Calculated properties

We ran r²SCAN on rhombohedral SnInCo₃S₂ [No. 166] and found that its mean Bader basin volume V_Bader of Co is 11.8 Å3, its mean Bader basin volume V_Bader of In is 17.2 Å3, its mean Bader basin volume V_Bader of Sn is 18.8 Å3 and its mean Bader basin volume V_Bader of S is 18.3 Å3.
When orthorhombic CaSbS₃ [No. 62] is calculated with r²SCAN, the mean Bader basin volume V_Bader of Ca is 14.0 Å3, the mean Bader basin volume V_Bader of Sb is 17.6 Å3 and the mean Bader basin volume V_Bader of S is 26.1 Å3.